DFT results

compound	case	functional	remark	lower-bound value of the transition structure's imaginary frequency [cm⁻¹]
(101) face of low cristobalite (SiO2) bearing 4.9 F atoms per nm²	etch step (*O)SiF3 + CF3(g) → *O• + SiF3(CF3)(g) (CF3• breaking the last Si-O back bond, from the Si side; once the site has reacted with 2 HF), 1.63 nm² supercell	r²SCAN+rVV10	so low a frequency is only rough	165